First-principles data

| compound | symmetry | method | correlation contribution to the cohesive energy [eV per atom] |
|---|---|---|---|
| MoLiAsS | R3m, no. 160 | derived from AFQMC on cohesion (with the RPA's size correction) | 3.29 |
| chalcopyrite ZnGeAs2 | - | derived from AFQMC on cohesion (with the RPA's size correction) | 1.69 |
| ZnCu4S3 | C2, no. 5 | derived from AFQMC on cohesion (with the RPA's size correction) | 1.80 |
| MoNaAsS | R3m, no. 160 | derived from AFQMC on cohesion (with the RPA's size correction) | 3.24 |
| rutile GeO2 | - | derived from AFQMC on cohesion (with the RPA's size correction) | 2.23 |
| kesterite-type ZnCu2SiS4 | - | derived from AFQMC on cohesion (with the RPA's size correction) | 1.74 |
| ordered AuGe0.5Si0.5P | P1, no. 1 | derived from AFQMC on cohesion (with the RPA's size correction) | 2.30 |
| Ge2MoO7 | C2 | derived from AFQMC on cohesion (with the RPA's size correction) | 2.60 |
| rock-salt CdS | Fm-3m, no. 225 | derived from AFQMC on cohesion (with the RPA's size correction) | 1.26 |
| AuGeP | Cc, no. 9 | derived from AFQMC on cohesion (with the RPA's size correction) | 2.32 |
| rhombohedral AgBiSe2 | R-3m | derived from AFQMC on cohesion (with the RPA's size correction) | 2.11 |
| Al2BiAs | I-42d | derived from AFQMC on cohesion (with the RPA's size correction) | 1.64 |
| AgCu2AsS4 | I-42m | derived from AFQMC on cohesion (with the RPA's size correction) | 2.01 |
| kesterite-type ZnCu2GeS4 | - | derived from AFQMC on cohesion (with the RPA's size correction) | 1.75 |
| Mo2ZnO7 | P1, no. 1 | derived from AFQMC on cohesion (with the RPA's size correction) | 3.07 |
| wulfenite (PbMoO4) | I41/a | derived from AFQMC on cohesion (with the RPA's size correction) | 3.12 |